With ωB97M-V/SMD//B3LYP-D4 with no outer waters, we obtain for aqueous [ZrF6]²⁻ (octahedral, singlet) a Wiberg bond index (WBI) between Zr and F of 0.58.